KAlGeO4 (P2_1) | DFT-HSE06 | calculated Eg (direct): 4.91 eV | calculated electronic band gap Eg with SOC included: 4.91 eV
YRh2Si2 (I4/mmm) | DFT-r2SCAN | V/N: 16.2 Å^3/atom
YFe11B (P4/nmm) | DFT-r2SCAN | E_form: -0.03 eV/atom
CsSnIO6 (P312) | r²SCANh | calculated Eg (direct): 4.22 eV | calculated electronic band gap Eg with SOC included: 4.08 eV | density: 4.78 g cm⁻³ | energy above the lowest-energy combination of other phases: 47 meV atom⁻¹
Cu3Ta2O8 (P-1) | DFT-PBEsol (remark: the magnetic order is undecided) | maximum local magnetic moment: 0.57 Bohr magnetons | magnetization: 0.08 T | energy of the lowest non-ferromagnetic order relative to the ferromagnetic state: -22 meV per magnetic atom
BaAcSiO3N (Pnma), (001) surface | RPBE | DFT (RPBE) adsorption energy for H*: 0.55 eV
Gd2O3 (Ia-3) | DFT-r2SCAN | crystal elongation from the Wulff construction: 1 | flatness of the equilibrium crystal shape: 1 | dominant facet family's share of the equilibrium crystal shape (ECS) area: 100 % | area-weighted mean surface energy from the Wulff construction: 0.98 J/m^2 | formation energy at a particle size of 5 nm: -3.585 eV/atom
CoRhAs (Pnma) | DFT-r2SCAN | density: 10.13 g cm⁻³ | energy above the lowest-energy combination of other phases: 115 meV atom⁻¹ | atomisation energy per atom: 4.60 eV/atom | N(EF): 0.52 per eV per atom
Co16Si15As (R3) | DFT-r2SCAN | E_form: -0.31 eV/atom
Al2Te3 (Cc) | DFT-HSE06 | calculated band gap Eg: 2.14 eV; vs measured: Al2Te3 (phase not stated): band gap = 2.4 eV
CuBe2InSe4 (I-4) | DFT-HSE06 | total magnetic moment per atom: 0.00 μB/atom
CaCo2B2 (Fddd) | DFT-r2SCAN | V/N: 11.9 Å^3/atom
Cs3SbSe4 (Pnma) | HSE06+D3 | calculated Eg (direct): 2.65 eV | calculated electronic band gap Eg with SOC included: 2.61 eV | density: 4.58 g cm⁻³ | energy above the lowest-energy combination of other phases: -45 meV atom⁻¹
Ca3Sn2As2Se2 (R-3m) | r²SCAN+rVV10 | V/N: 26.4 Å^3/atom
LiZn6AlO8 (Pmn2_1) | the study of doping limits (r²SCAN+rVV10, against HSE06's band edges) | p-type Fermi level limit above Ev: 1.00 eV | n-type Fermi-level limit below EC: -0.39 eV
Sr2Dy2Cu4Mg2S9 (C2/m) | DFT-r2SCAN (remark: 4f levels left out) | calculated band gap Eg: 0.00 eV